Calculated properties

YbFe$_{2}$Ge$_{2}$ in I4/mmm, No. 139 | PBEsol | largest spin moment on one atom: 1.141 μB
Al$_{6}$PAs$_{2}$Sb$_{3}$ in Cm, No. 8 | PBEsol | hole mass (harmonic mean over directions): 0.215 m_e
LiNbO3-type LiTaO$_{3}$, nickel replacing tantalum, 1 in every 8 substituted | HSE06 | computed gap between filled and empty levels: 0.000 eV | net spin moment of the cell: 1 μB | largest spin moment on one atom: 0.501 μB
WTi3Mo2C6 in C2/m, (100) surface, 4.6 Å film | HSE06 | density of states within about 0.2 eV of the Fermi level: 0.324 states/eV per atom
BaMgCu2Si2 in P-3m1, Zn substituting for Cu, 12.5% Zn | PBEsol | density of states within about 0.4 eV of the Fermi level: 0.425 states/eV per atom
MnAl, (100) film, about 8 Å thick (on the ordered crystal's own axes), with In for the outermost Al | PBEsol | density of states within about 0.2 eV of the Fermi level: 0.791 states/eV per atom | spin polarisation near the Fermi level: -25.98 % | largest spin moment on one atom: 2.443 μB
Ba3SrPo4 in Pm-3m | HSE06 | density: 6.179 g/cm³ | mean distance to the nearest neighbour: 3.553 Å | lattice constant a: 7.106 Å | mean distance from Ba to its 6 nearest neighbours: 3.553 Å | mean distance from Sr to its 6 nearest neighbours: 3.553 Å
Nb$_{3}$Si$_{2}$ in P4/mbm, No. 127, (101) face, 6.2 Å thin film | PBEsol | work function: 3.93 eV
Fe$_{3}$As in Pm$\bar{3}$m, No. 221, (111) face, 4.1 Å thin film | MS-B86bl | density of states within about 0.2 eV of the Fermi level: 0.846 states/eV per atom | largest spin moment on one atom: 2.479 μB
RuSbP in Pmn2$_{1}$, No. 31, (010) face, 11.1 Å thin film | MGGAC | work function: 4.62 eV
Mo2C in P-31m | vdW-DF3-opt1 | density of states within about 0.4 eV of the Fermi level: 0.649 states/eV per atom
PtTe in P4$_{2}$/mmc, No. 131, (101) face, 6.8 Å thin film | r²SCAN+SOC | work function: 5.11 eV